DFT results

silicon at the coincidence-lattice interface of ruthenium (0001) with the titanium-terminated (111) face of TiN, interfacial solute density of one atom per 1.01 nm², 16:13 surface cells in coincidence at 13.9°, TiN side strained by 0.3% and 0.3%
functional: GGA-PBEsol
remark: the same calculation in r2SCAN missed its lab check; an idealized interface, with no sites tried inside the TiN; the conductor would break within itself first
Rice-Wang change in the work of separation per solute atom (negative if embrittling) (solute on the TiN fracture surface): 0.74 eV

Nb solute at the Σ17 (530)[001] symmetrical tilt GB in bcc Mo, one segregated atom for every 0.87 nm² of boundary
functional: RPBE
remark: only its sign in r2SCAN was checked against measurements
Rice-Wang change in the work of separation per solute atom (negative if embrittling) (solute at its most stable site on either fracture surface): 0.02 eV

C substituting for Si at the Σ9 (221)[1-10] symmetric tilt grain boundary in fluorite CoSi2, one segregated atom for every 1.27 nm² of boundary
functional: RPBE
remark: not checked against measurements
Rice-Wang change in the work of separation per solute atom (negative if embrittling) (solute at its most stable site on either fracture surface): 0.02 eV

W at the coincidence interface of Mo(110) with Ti-terminated TiN(111), one solute atom per 0.98 nm², matched at 14:13 surface cells, rotated by 0.8°, TiN strained by 0.2% and -2.7%
functional: RPBE
remark: the same calculation in r2SCAN missed its lab check; an idealized interface, with no sites tried inside the TiN
Rice-Wang change in the work of separation per solute atom (negative if embrittling) (solute on the Mo fracture surface): 0.01 eV